First-principles data

When tetragonal GaIn2Mg5 (I4/mmm) is calculated with PET-OMAD-S (machine-learned potential) (remark: without LO-TO splitting), the ω_max(Γ) is 248 cm⁻¹.

We ran r2SCAN+rVV10 on neutral S_Se in trigonal Mo3S5Se (P3m1) (supercell size: 36 atoms) and found that its calculated largest energy gap near the Fermi level is 0.750 eV and its calculated energy separation between the highest filled and lowest empty states is 0.750 eV.

When Mg3Pd4Al2 (P-3m1) is calculated with EAM (force field), the elastic tensor component C11 is 157.0 GPa, the elastic tensor component C12 is 87.37 GPa, the elastic tensor component C13 is 69.68 GPa, the elastic tensor component C33 is 172.4 GPa and the elastic tensor component C44 is 12.52 GPa.

We ran mBEEF on monoclinic Y4Si3Ge3 (Cm) (remark: doubtful: it includes the strain energy of another functional's geometry) and found that its formation enthalpy is -0.72 eV atom⁻¹.